When lutetium tantalum oxide (LuTaO₄) (space group P4̄m2, No. 115) is calculated with GW (G0W0 from PBE) (remark: doubtful: the result may have an error that comes from the set-up or the analysis), the calculated minimum direct band gap is 2.303 eV.